Calculated properties

Task: estimate the r2SCAN+rVV10 result for a vacuum-separated Hf<sub>0.5</sub>Zr<sub>0.5</sub>O<sub>2</sub> (110) slab containing 6 cation planes and constructed from the tetragonal structure (space group P42/nmc) (indexing cell 3.6 × 3.6 × 5.2 Å, alternate-plane Hf/Zr order, adsorbate per face: 2 O as peroxide per 26 Å²) (remark: not checked against measurements; it may have no barrier to the lower form; only metastable; the k-mesh can miss a band edge).
Answer: electron affinity from the bulk CBM, averaged over both surfaces 3.67 eV